Computed values

With LAK on r2SCAN geometries, we obtain for an O atom (bonded to 1 In, 1 Ga and 1 Zn at 1.84 to 2.19 Å) in a-InGaZnO4 obtained at a quenching rate of 3 K ps⁻¹ (pristine, quenched model 1) (remark: such values missed their lab check; a learned potential made the glass) a ¹⁷O quadrupole coupling constant (C_Q) of -2.36 MHz.

With r2SCAN+rVV10, we obtain for the etch step (*O)3SnF + HF(g) → (*O)2SnF2···*OH (HF adding across the Sn-O back bond; Sn in place of the reacting Si atom) on hydroxylated α-cristobalite SiO2(101) (4.9 OH/nm², single silanols) (periodic slab with a lateral area of 1.63 nm²) (remark: not checked against measurements) an E(product) − E(separated reactants) of -0.91 eV.